Calculated properties

Si(100)-(2×1), with one OH and one H on each dimer, and every OH on the same side of the row, P atom (in Cl2P; bonded to 2 Cl, and to Si of the surface) of reacted PCl3 (split into Cl2P (on Si) and Cl (on Si)), coverage 0.85 per nm² by r2SCAN+rVV10 (remark: the surface is metastable, as it has a lower form; other products may be lower) → shortest bond length P-Cl 2.08 Å, longest bond length P-Cl 2.10 Å, bond length P-Si (to the surface) 2.32 Å, height above the adsorbate-free surface's top heavy atom 0.8 Å